{"compound": "HfCo2Si2", "space_group": "I4/mmm, tetragonal", "method": "r2SCAN", "interband ε2 at 0.5 eV": 43, "interband ε2 at 0.75 eV": 35, "interband ε2 at 1 eV": 28, "interband ε2 at 1.25 eV": 21, "interband ε2 at 1.5 eV": 18, "interband ε2 at 2 eV": 17}
{"compound": "SrIrPdSi2", "space_group": "I-4m2, tetragonal", "method": "r2SCAN", "interband ε2 at 3 eV": 8.8, "interband ε2 at 5 eV": 5.3}
{"compound": "Sr2MgCu3Sn4", "space_group": "P-4m2, tetragonal", "method": "r2SCAN", "interband ε2 at 0.5 eV": 55, "interband ε2 at 0.75 eV": 25, "interband ε2 at 1 eV": 18, "interband ε2 at 1.25 eV": 17, "interband ε2 at 1.5 eV": 14, "interband ε2 at 2 eV": 7.6}
{"compound": "RbCuScSe3", "space_group": "P2_1/m, monoclinic", "method": "r2SCAN+rVV10", "interband ε2 at 0.5 eV": 14, "interband ε2 at 0.75 eV": 5.7, "interband ε2 at 1 eV": 2.7, "interband ε2 at 1.25 eV": 2.3, "interband ε2 at 1.5 eV": 2.6, "interband ε2 at 2 eV": 1.8}
{"compound": "La3Rh2Sn7", "space_group": "Cmmm, orthorhombic", "method": "r2SCAN", "interband ε2 at 0.5 eV": 46, "interband ε2 at 0.75 eV": 30, "interband ε2 at 1 eV": 24, "interband ε2 at 1.25 eV": 27, "interband ε2 at 1.5 eV": 25, "interband ε2 at 2 eV": 21}
{"compound": "SrLa3Ni8", "space_group": "R3m, rhombohedral", "method": "r2SCAN", "interband ε2 at 0.5 eV": 38, "interband ε2 at 0.75 eV": 49, "interband ε2 at 1 eV": 61, "interband ε2 at 1.25 eV": 46, "interband ε2 at 1.5 eV": 31, "interband ε2 at 2 eV": 20}
{"compound": "Sr2Zn15In2", "space_group": "R-3m, rhombohedral", "method": "r2SCAN", "interband ε2 at 3 eV": 13, "interband ε2 at 5 eV": 3.2}
{"compound": "BaMg3Pd2", "space_group": "Cmcm, orthorhombic", "method": "r2SCAN", "interband ε2 at 3 eV": 6.7, "interband ε2 at 5 eV": 3.3}
{"compound": "Mg2PdAl3", "space_group": "R-3m", "method": "r2SCAN", "interband ε2 at 3 eV": 12, "interband ε2 at 5 eV": 5.1}
{"compound": "LaSc2Ga4", "space_group": "Immm", "method": "r2SCAN", "interband ε2 at 0.5 eV": 34, "interband ε2 at 0.75 eV": 24, "interband ε2 at 1 eV": 25, "interband ε2 at 1.25 eV": 26, "interband ε2 at 1.5 eV": 25, "interband ε2 at 2 eV": 14}
{"compound": "Sr2GaAl3", "space_group": "Pmm2", "method": "r2SCAN", "interband ε2 at 3 eV": 15, "interband ε2 at 5 eV": 5.0}
{"compound": "Nb5Bi4", "space_group": "I4/m, tetragonal", "method": "r2SCAN", "interband ε2 at 3 eV": 18, "interband ε2 at 5 eV": 12}
{"compound": "CaMg2Pd2Sn2", "space_group": "R-3m, rhombohedral", "method": "r2SCAN", "interband ε2 at 3 eV": 8.5, "interband ε2 at 5 eV": 5.9}
{"compound": "Zr4ZnP", "space_group": "P4/mcc, tetragonal", "method": "r2SCAN", "interband ε2 at 3 eV": 12, "interband ε2 at 5 eV": 8.7}
{"compound": "V4Mn3Rh", "space_group": "P4/mmm", "method": "r2SCAN", "interband ε2 at 3 eV": 18, "interband ε2 at 5 eV": 10}
{"compound": "Pd5ZnAl2", "space_group": "Pbam", "method": "r2SCAN", "interband ε2 at 0.5 eV": 34, "interband ε2 at 0.75 eV": 47, "interband ε2 at 1 eV": 54, "interband ε2 at 1.25 eV": 44, "interband ε2 at 1.5 eV": 35, "interband ε2 at 2 eV": 21}